DFT results

Crystal & Symmetry & System & Method & Theoretical bandgap energy [eV] \\
\hline
orthorhombic TaMo & Cmmm & (100) surface, 11.2 Å slab & optB88-vdW & 0.00 \\
GeTe & - & slab cut parallel to the (11$\bar{2}$0) plane, thickness ≈ 13 Å & HSE06 hybrid DFT & 1.04 \\